{"formula": "Ba3Ga2Sb4", "sg": "C2/c", "xc": "r2SCAN+rVV10", "nearest neighbours (Ga–Sb) [Å]": 2.68, "nearest neighbours (Ba–Sb) [Å]": 3.42}